Simulation summary

Crystal & Space group & Case & Functional & Remark & Result \\
\hline
AcOBr & P4/nmm & neutral Br vacancy, 24-atom cell & r2SCAN & - & net spin moment of the cell 1 μB; largest spin moment on one atom 0.014 μB \\
wolframite-type ferrous molybdate (110) & P2/c & 3.6 Å film & optB86b-vdW+SOC & doubtful: it includes the strain energy of another functional's geometry & surface energy 1.01 J/m2 \\
YCo2BGe & - & (100) film, about 7 Å thick (on the ordered crystal's own axes) & PBEsol & - & density of states within about 0.2 eV of the Fermi level 0.511 states/eV per atom \\
Zr3Ir2NiZnAl2 & Cm & - & r²SCAN+SOC & - & density of states within about 0.4 eV of the Fermi level 0.539 states/eV per atom \\
Ru$_5$Rh(001) surface & C2/m & slab thickness = 8.5 Å & MGGAC & - & density of states within about 0.2 eV of the Fermi level 1.171 states/eV per atom \\
LaPt & - & film, in (110) orientation,, approximately 13 Å thick, with Gd on the outermost La sites & HSE06 & - & magnetic moment 1.21 μB/atom \\
WPt$_3$CuAg & I4/mmm & - & revTPSS & - & density of states within about 0.4 eV of the Fermi level 0.627 states/eV per atom; energy of mixing from WPt3Cu2 and WPt3Ag2 in the P4/mmm structure 31.72 meV/atom \\
Pd$_4$CuIn & C2/m & Li$_{\mathrm{Pd}}$ defect (next to 2 Cu, 3 In and 7 Pd), 1 in every 24 substituted & r2SCAN & - & lattice constant a 8.845 Å; lattice constant b 3.812 Å; lattice constant c 5.663 Å; mean distance from the doped site to its 12 nearest neighbours 2.769 Å; change in volume per atom -0.314 % \\
VTc & Pm-3m & (110) surface, 10.6 Å film & r²SCAN+SOC & - & surface energy 3.22 J/m2 \\
Sc2TiO5 & Cmcm & (010) surface, 10.2 Å film & HSE12s & - & calculated band gap 5.28 eV \\
ZnNbF$_6$ & P312 & neutral v$_{\mathrm{F}}$ defect, 24 atoms per supercell, pure elements as reference & r²SCAN+SOC & doubtful: it includes the strain energy of another functional's geometry & formation energy 4.62 eV \\
Zn3Se2Te & Cc & (010) surface, 12.3 Å film & HSE06 & - & ionization potential 6.06 eV \\
Sc$_3$SiSe & - & film, in (100) orientation,, thickness ≈ 15 Å, indices referred to the ordered cell, Ga substituted for the outermost Sc & HSE06 & - & work function 4.59 eV \\
Ga$_3$As$_2$Sb & P31m & Ge$_{\mathrm{As}}$ defect (site 2 of 2), 1 in every 12 substituted & HSE06 & doubtful & substitution energy 1.33 eV \\
Ba2AgZn3Sb4 & C222 & Pb substituting for Sb (site 1 of 3), 1 in 12 & optB88-vdW & doubtful: it includes the strain energy of another functional's geometry & substitution energy 0.36 eV \\
CoNi(001) surface & Pnma & slab thickness = 9.9 Å & r2SCAN & - & work function 4.47 eV \\